TaV2Si6 (C222), (001) surface, 6.4 Å film | PBEsol+DMFT | highest long-lived on-site d-electron moment in the paramagnetic (PM) phase: 0.718 Bohr magnetons | maximum equal-time d-shell moment: 2.015 Bohr magnetons | quasiparticle mass renormalization: 1.404
Mn2CoGe (#123), In replacing Ge, 1/8 substitution | PBEsol+DMFT | highest long-lived on-site d-electron moment in the paramagnetic (PM) phase: 2.493 Bohr magnetons | maximum equal-time d-shell moment: 2.947 Bohr magnetons
Ta2CrSe4Te2 (#156), In replacing Ta (site 1 of 2), 1/8 substitution | PBEsol+DMFT | highest long-lived on-site d-electron moment in the paramagnetic (PM) phase: 2.430 Bohr magnetons | maximum equal-time d-shell moment: 2.966 Bohr magnetons
SrCuRhSb2(100) surface (#129), slab thickness = 6.8 Å | PBEsol+DMFT | highest long-lived on-site d-electron moment in the paramagnetic (PM) phase: 0.085 Bohr magnetons | maximum equal-time d-shell moment: 1.153 Bohr magnetons | quasiparticle mass renormalization: 1.051
Ca2CrPO7 (#8), neutral Ca vacancy defect, 33-atom supercell | PBEsol+DMFT | highest long-lived on-site d-electron moment in the paramagnetic (PM) phase: 0.923 Bohr magnetons | maximum equal-time d-shell moment: 1.794 Bohr magnetons
YMn3Al4O12 (Im-3), Pb substituting for Mn, 1 in 6 | PBEsol+DMFT (remark: not the ground state) | highest long-lived on-site d-electron moment in the paramagnetic (PM) phase: 3.977 Bohr magnetons | maximum equal-time d-shell moment: 4.052 Bohr magnetons
BaMnIrAs2(100) surface (#119), slab thickness = 3.9 Å | PBEsol+DMFT (remark: not the ground state) | highest long-lived on-site d-electron moment in the paramagnetic (PM) phase: 3.854 Bohr magnetons | maximum equal-time d-shell moment: 3.950 Bohr magnetons
palladium tetrafluoride (PdF4), Pt replacing Pd in a sheet, 1/4 substitution | PBEsol+DMFT | highest long-lived on-site d-electron moment in the paramagnetic (PM) phase: 0.049 Bohr magnetons | maximum equal-time d-shell moment: 1.063 Bohr magnetons
TiVO4 (#30) | PBEsol+DMFT | highest long-lived on-site d-electron moment in the paramagnetic (PM) phase: 0.931 Bohr magnetons | maximum equal-time d-shell moment: 1.537 Bohr magnetons
TaMo2CrN2 (#99) | PBEsol+DMFT | highest long-lived on-site d-electron moment in the paramagnetic (PM) phase: 1.968 Bohr magnetons | maximum equal-time d-shell moment: 2.579 Bohr magnetons
Mg5NiO6 (#12), neutral H in an interstitial position, 36-atom supercell | PBEsol+DMFT | highest long-lived on-site d-electron moment in the paramagnetic (PM) phase: 1.889 Bohr magnetons | maximum equal-time d-shell moment: 1.917 Bohr magnetons
Pt2Al3 (#164), Mo replacing Pt, 1/18 substitution | PBEsol+DMFT | highest long-lived on-site d-electron moment in the paramagnetic (PM) phase: 0.271 Bohr magnetons | maximum equal-time d-shell moment: 1.729 Bohr magnetons
Ni3GaB (#166) | PBEsol+DMFT | highest long-lived on-site d-electron moment in the paramagnetic (PM) phase: 0.057 Bohr magnetons | maximum equal-time d-shell moment: 1.013 Bohr magnetons | quasiparticle mass renormalization: 1.248
Ta5Mo4(100) surface (#139), slab thickness = 4.8 Å | PBEsol+DMFT | highest long-lived on-site d-electron moment in the paramagnetic (PM) phase: 0.269 Bohr magnetons | maximum equal-time d-shell moment: 1.831 Bohr magnetons | quasiparticle mass renormalization: 1.148
Nb2RuIr3 (#10) | PBEsol+DMFT | highest long-lived on-site d-electron moment in the paramagnetic (PM) phase: 0.041 Bohr magnetons | maximum equal-time d-shell moment: 1.698 Bohr magnetons | quasiparticle mass renormalization: 1.067
CuCoNiO4 (#74), neutral Co vacancy defect, 28-atom supercell | PBEsol+DMFT | highest long-lived on-site d-electron moment in the paramagnetic (PM) phase: 0.809 Bohr magnetons | maximum equal-time d-shell moment: 1.245 Bohr magnetons
AuCu2AlS4 (I-42m), Zn substituting for Al, 1 in 4 | PBEsol+DMFT | highest long-lived on-site d-electron moment in the paramagnetic (PM) phase: 0.020 Bohr magnetons | maximum equal-time d-shell moment: 0.429 Bohr magnetons
VSnS4 (#13), sheet, 2L | PBEsol+DMFT | highest long-lived on-site d-electron moment in the paramagnetic (PM) phase: 0.910 Bohr magnetons | maximum equal-time d-shell moment: 1.899 Bohr magnetons | quasiparticle mass renormalization: 2.181
Mg2MnSe3(100) surface (#44), slab thickness = 6.3 Å | PBEsol+DMFT (remark: not the ground state) | highest long-lived on-site d-electron moment in the paramagnetic (PM) phase: 4.831 Bohr magnetons | maximum equal-time d-shell moment: 4.849 Bohr magnetons
Ir2Rh3Co5 (#156), Fe replacing Co (site 3 of 5), with 20% iron | PBEsol+DMFT | highest long-lived on-site d-electron moment in the paramagnetic (PM) phase: 1.741 Bohr magnetons | maximum equal-time d-shell moment: 2.393 Bohr magnetons
β-Zn2V2O7 (C2/m) | PBEsol+DMFT | highest long-lived on-site d-electron moment in the paramagnetic (PM) phase: 0.032 Bohr magnetons | maximum equal-time d-shell moment: 1.466 Bohr magnetons
Mo3Co (#223) | PBEsol+DMFT | highest long-lived on-site d-electron moment in the paramagnetic (PM) phase: 0.483 Bohr magnetons | maximum equal-time d-shell moment: 1.760 Bohr magnetons
CuCrGeS4 (#12), neutral S antisite on the Ge site, 28-atom supercell | PBEsol+DMFT | highest long-lived on-site d-electron moment in the paramagnetic (PM) phase: 3.025 Bohr magnetons | maximum equal-time d-shell moment: 3.259 Bohr magnetons
Ca3PdGe3 (#63) | PBEsol+DMFT | highest long-lived on-site d-electron moment in the paramagnetic (PM) phase: 0.025 Bohr magnetons | maximum equal-time d-shell moment: 0.656 Bohr magnetons
FeIrGa(10-10) surface (#189), slab thickness = 4.1 Å | PBEsol+DMFT | highest long-lived on-site d-electron moment in the paramagnetic (PM) phase: 2.493 Bohr magnetons | maximum equal-time d-shell moment: 2.757 Bohr magnetons
VPt3 (Pm-3m) | PBEsol+DMFT | highest long-lived on-site d-electron moment in the paramagnetic (PM) phase: 1.308 Bohr magnetons | maximum equal-time d-shell moment: 2.195 Bohr magnetons
HfCo4As2 (#136), Sn replacing As, 1/8 substitution | PBEsol+DMFT | highest long-lived on-site d-electron moment in the paramagnetic (PM) phase: 0.442 Bohr magnetons | maximum equal-time d-shell moment: 1.481 Bohr magnetons
CrRh2Sb (#139), Cu replacing Cr, 1/8 substitution | PBEsol+DMFT | highest long-lived on-site d-electron moment in the paramagnetic (PM) phase: 3.791 Bohr magnetons | maximum equal-time d-shell moment: 3.969 Bohr magnetons
post-titanite CaGe2O5, vanadium replacing Ge (6-fold site), 1/8 substitution | PBEsol+DMFT | highest long-lived on-site d-electron moment in the paramagnetic (PM) phase: 1.002 Bohr magnetons | maximum equal-time d-shell moment: 1.547 Bohr magnetons
Cs2Ti2Te3Se (#1) | PBEsol+DMFT (remark: doubtful: the run may have ended in a false, metastable or unconverged electronic or spin state) | highest long-lived on-site d-electron moment in the paramagnetic (PM) phase: 0.909 Bohr magnetons | maximum equal-time d-shell moment: 1.682 Bohr magnetons
Ni2VS4 (#74), Pt replacing Ni (4-fold site), 1/8 substitution | PBEsol+DMFT | highest long-lived on-site d-electron moment in the paramagnetic (PM) phase: 0.834 Bohr magnetons | maximum equal-time d-shell moment: 1.974 Bohr magnetons
CrZrTaC3(010) surface (#44), slab thickness = 4.5 Å | PBEsol+DMFT | highest long-lived on-site d-electron moment in the paramagnetic (PM) phase: 1.911 Bohr magnetons | maximum equal-time d-shell moment: 2.598 Bohr magnetons